Calculated properties

| compound | symmetry | system | functional | theoretical minimum vertical band gap [eV] | lab value |
|---|---|---|---|---|---|
| MgCdHg$_{3}$S$_{5}$ | Imm2 | (100)-oriented surface, 4.1 Å film | DFT (r2SCAN) | 1.846 | - |
| Al$_{2}$PAs | R3m | - | HSEsol | 2.936 | - |
| CsKO | F$\bar{4}$3m | (110)-oriented surface, 7.0 Å film | HSE06@PBE | 2.395 | - |
| TiSSe | P6$_{3}$mc | two-dimensional (2D) nanosheet, 1 layer | DFT (PBE) | 0.857 | - |
| CsSbF6 | R-3 | (11-20) surface, 3.8 Å film | DFT (r2SCAN) | 6.543 | - |
| Ge$_{2}$N$_{2}$O | Cmc2$_{1}$ | - | DFT (r2SCAN) | 3.385 | - |
| LiBeAs | P4/nmm | (100)-oriented surface, 7.5 Å film | HSE06@PBE | 2.172 | - |
| chalcopyrite-type ZnGeP$_{2}$ | - | (110)-oriented surface, 7.8 Å film | hybrid DFT (HSE06) | 1.797 | bulk ZnGeP2 (chalcopyrite, I-42d): smallest direct gap = 2.37 eV (300 K, A transition, pseudodirect material) |